Simulation summary

We ran DFT-LDA on Bi substituting for Se (site 2 of 3) in In4Se3S in P3m1 (16.7% Bi) and found that its calculated energy separation between the highest filled and lowest empty states is 0.000 eV.
When a Bi-for-Se substitution (site 4 of 10) in HgZn₃Cd₈S₂Se₁₀ in No. 1 (site fraction 1/10) is calculated with AM05, the calculated energy separation between the highest filled and lowest empty states is 0.000 eV.
When a Si-for-Ga substitution (next to 3 As and 1 P) in Ga₂In₆PAs₇ in No. 6 (site fraction 1/4) is calculated with DFT (PBEsol), the calculated energy separation between the highest filled and lowest empty states is 0.000 eV.
When Nb substituting for Ti in NaLaTi2O6 in I-42m (12.5% Nb) is calculated with PBE0, the calculated energy separation between the highest filled and lowest empty states is 0.000 eV.
When a Ge-for-As substitution (site 2 of 3) in indium gallium aluminum arsenide In₃Ga₂AlAs₆ in No. 115 (site fraction 1/12) is calculated with DFT (PBEsol), the calculated energy separation between the highest filled and lowest empty states is 0.000 eV.
We ran DFT (r2SCAN) on a Ge-for-P substitution (site 3 of 6) in tantalum niobium phosphide TaNbP₂ in No. 44 (8.33% Ge substitution) and found that its calculated energy separation between the highest filled and lowest empty states is 0.000 eV.
We ran DFT (r2SCAN) on C substituting for N (6-fold site) in LaTaN2O in Fmmm (6.25% C) and found that its calculated energy separation between the highest filled and lowest empty states is 0.066 eV.
We ran vdW-DF on a Hg-for-In substitution (3-fold site) in In₂CS in No. 160 (7.14% Hg substitution) and found that its calculated energy separation between the highest filled and lowest empty states is 0.000 eV.